Simulation summary

At the DFT (r2SCAN) level, Mn10FeNiCo8 in I4/mmm (remark: doubtful) shows a D(E) averaged from about 0.4 eV below to about 0.4 eV above E_F of 0.660 states/eV per atom, an electron spin polarization in an energy window around E_F of 70.28 %, a maximum local spin moment of 3.317 μB and a mixing enthalpy with respect to P4/mmm Mn5FeCo4 and P4/mmm Mn5NiCo4 of 3.879 meV atom⁻¹.